Calculations on gamma′-TaCo3 (+2.25% shear, axes [001] and [110]) with r2SCAN meta-GGA yield a density of states within about 0.2 eV of the Fermi energy of 0.719 states/eV per atom, a ⟨v_F⟩ of 2.927 10⁵ m/s, an E_strain of 3.520 meV atom⁻¹ and a shear component of the stress tensor of 4.268 GPa.
With MACE-MPA-0 (machine-learned potential), we obtain for rhombohedral ordered In0.4Al0.6N (space group R3m) a formation energy from the elements of -0.7 eV per atom.
With MACE-MPA-0 (machine-learned potential), we obtain for monoclinic CaCoF5 (space group C2/m) (-3% (001) biaxial strain) a cell volume per atom of 15 Å³/atom.
Calculations on monoclinic RhCuF6 (space group C2/m) (C2/m ordering, 33% unlike pairs) with r2SCAN meta-GGA (remark: doubtful: it includes the strain energy of another functional's geometry) yield an E_rel (reference: C2/m ordering, 100% unlike pairs) of 21.36 meV atom⁻¹.
With PET-OMat-S (machine-learned potential), we obtain for orthorhombic Pb2SnSSe2 (space group Imm2) a cell volume per atom of 28 Å³/atom.
Calculations on orthorhombic Ca3Ni2O5 (space group Cmmm) with BEEF-vdW yield a net magnetic moment μ of 0.0 μB per atom.
With HSE06 hybrid DFT, we obtain for orthorhombic Sr2Fe3O5 (space group Cmmm) (in the ferromagnetic phase) a net magnetic moment μ of 1.2 μB per atom.
With SevenNet-l3i5+D3(BJ) (machine-learned potential), we obtain for rhombohedral Y2SSe2 (space group R3m) (in the Bi2SSe2 lattice) a B_0 of 31 GPa.